First-principles data

Ruddlesden-Popper Ca2TiO4, (001) film at -2% biaxial strain, space group Pbca, the ideal Ruddlesden-Popper cell's axes a ≤ b, single domain at 0 K and fixed strain / LDA (remark: the same calculation in r2SCAN+rVV10 missed its lab check) / through-thickness large-signal dielectric constant κ for a ±1 MV/cm field swing: 18.6 / field-induced polarization perpendicular to the film at 1 MV/cm: 1.56 μC/cm² / energy stored per unit volume at a through-thickness field of 1 MV/cm: 0.78 J/cm³
gas-phase reaction Hf(NMe2)3(Me-amd) → Hf(NMe2)2(Me-amd) + NMe2, Me-amd: N,N'-dimethylacetamidinato / r²SCAN-D4//PBE0-D3(BJ) (remark: not checked against measurements) / ΔH_diss(298 K) of the bond: 360.5 kJ mol⁻¹
formation of [Pd(CH3N5)(OH)(H2O)2]⁺ from [Pd(H2O)4]²⁺ and CH2N5⁻ with release of H2O in aqueous solution, ligand, in any protonation state: 5-aminotetrazolate / r²SCAN-D4/SMD//B3LYP-D4 with 12 explicit outer waters (remark: the same calculation in ωB97M-V/SMD missed its lab check; the method's mean absolute error on like measurements is 1.9 log units; a structure keeps a stray imaginary mode) / log10 K_assoc at T = 25 °C: 10.2
fluorine-on-oxygen substitutional defect in amorphous indium-gallium-zinc oxide (In:Ga:Zn molar ratio of 3:2:1), at an O site originally bonded to Ga at 2.00 Å, In at 2.15 Å, In at 2.17 Å, In at 2.23 Å, Fermi level at the conduction band minimum, against ½F2 and ½O2 / r²SCAN (remark: a learned potential made the glass; not checked against measurements; one site in one model; includes a lasting rearrangement of the glass) / E_form, charge state -1: 0.34 eV